Li2Cd3GeTe3Se3(110) surface (space group P1); DFT-r2SCAN; surface energy 0.29 J/m²
Hg11ZnS12(211) surface (space group P1); DFT-r2SCAN; surface energy 0.14 J/m²
Mo(310) surface (space group Im-3m); DFT-r2SCAN; surface energy 3.36 J/m² [lab value: Mo (bcc, Im-3m): mean surface energy = 2.2 J/m²]
Mg2Zr5O12 (space group P-1), (111) surface; DFT-r2SCAN; surface energy 0.95 J/m²